cubic Be4Ge5Sb6Se in #216 by HSEsol → formation enthalpy -0.1 eV atom⁻¹
tetragonal Mn2CuGa in #123 by r²SCAN → formation enthalpy -0.1 eV atom⁻¹
monoclinic Pt2ZrSe4 in #11 by r2SCAN+rVV10 → formation enthalpy -0.9 eV atom⁻¹
monoclinic Ta3V in #6 by r²SCAN → formation enthalpy 0.0 eV atom⁻¹
monoclinic SbS2 in #4 by r2SCAN+rVV10 → formation enthalpy -0.2 eV atom⁻¹
forsterite (Mg2SiO4) in Pnma by HSE06 → formation enthalpy -2.9 eV atom⁻¹; vs experiment: formation enthalpy -520.4 kcal/mol (forsterite, 298 K)
monoclinic Mn3FeRe3F21 in #9 by r2SCAN+U → formation enthalpy -2.6 eV atom⁻¹
monoclinic Ti5V2N8 in #12 by r2SCAN-L → formation enthalpy -1.6 eV atom⁻¹
orthorhombic CaAl24O36 in #38 by HSE06 → formation enthalpy -3.1 eV atom⁻¹
orthorhombic Ba2Nb2O5 in #63 by r²SCAN → formation enthalpy -2.9 eV atom⁻¹
orthorhombic CuMnWO5F in #33 by r2SCAN+U → formation enthalpy -1.9 eV atom⁻¹
tetragonal LiCuMgSnSe4 in #82 by r2SCAN+rVV10 → formation enthalpy -0.8 eV atom⁻¹
orthorhombic PtAl4Ge5 in #63 by r²SCAN → formation enthalpy -0.3 eV atom⁻¹
monoclinic ErNi2ScO5 in #13 by HSE06 → formation enthalpy -2.7 eV atom⁻¹
Fe3ZnN in Pm-3m by revTPSS → formation enthalpy -0.1 eV atom⁻¹
orthorhombic Lu2RuO5 in #62 by r²SCAN → formation enthalpy -2.7 eV atom⁻¹
PbMnZrO5 in R-3 by r2SCAN+U+rVV10 → formation enthalpy -2.4 eV atom⁻¹
monoclinic Co2GeO5 in #14 by r2SCAN+U → formation enthalpy -1.4 eV atom⁻¹
monoclinic WMo2N in #12 by r²SCAN → formation enthalpy -0.2 eV atom⁻¹
orthorhombic InGa3O6 in #61 by r²SCAN → formation enthalpy -2.0 eV atom⁻¹
cubic molybdenum dioxide (MoO2) in #225 by r2SCAN+U → formation enthalpy -2.1 eV atom⁻¹; vs experiment: MoO2 (P21/c): formation enthalpy -588.9 kJ/mol (298 K)
orthorhombic TiCu3Au2 in #25 by r²SCAN → formation enthalpy -0.1 eV atom⁻¹
trigonal Sn5Ge4 in #147 by r²SCAN → formation enthalpy 0.1 eV atom⁻¹
Cu8Bi in P3 by r²SCAN → formation enthalpy 0.0 eV atom⁻¹
orthorhombic WMn2B4 in #71 by r²SCAN → formation enthalpy -0.4 eV atom⁻¹
SrLuYO4 in P-6 by r²SCAN → formation enthalpy -3.6 eV atom⁻¹
tetragonal Pd2S in #141 by r2SCAN+rVV10 → formation enthalpy -0.3 eV atom⁻¹
tetragonal LiSrCuO2 in #91 by r²SCAN → formation enthalpy -1.9 eV atom⁻¹
cubic perovskite thallium manganese chloride by r2SCAN+U+rVV10 → formation enthalpy -1.5 eV atom⁻¹
triclinic SnWSe5 in #1 by r2SCAN+rVV10 → formation enthalpy -0.4 eV atom⁻¹
tetragonal Co2GaTaS6 in #119 by r2SCAN+rVV10 → formation enthalpy -0.8 eV atom⁻¹
monoclinic YZrIrO6 in #9 by r²SCAN → formation enthalpy -2.6 eV atom⁻¹